{"compound": "fifth transition state in the aqueous cleavage of the Si-O bond of SiF3-OSi(NH2)3 (a cluster model of silicon oxynitride) by OH⁻", "system": "3 further explicit waters, etchant at 1 mol/L, associative path; at this point: Si-O breaks", "method": "ωB97M-V/SMD//B3LYP-D4", "WBI(Si–O_leaving)": 0.13, "charge of the central Si in Knizia's intrinsic atomic orbital scheme [e]": 1.95, "IAO atomic charge on the departing O atom [e]": -1.02}
{"compound": "Si DB with Si_2O backbonding near the SiO₂/Si(001) interface", "system": "1.2 Å into the Si from interface 1, total charge -1, reaction: Si-H → H in one of that atom's back bonds", "method": "HSE06", "remark": "one path at one site in one model; a carrier stays in the bands, so the reacting atoms have another charge; this method missed its lab check", "forward reaction barrier [eV]": 2.08, "back-reaction barrier, Eb,rev [eV]": 0.12, "reaction energy [eV]": 1.96}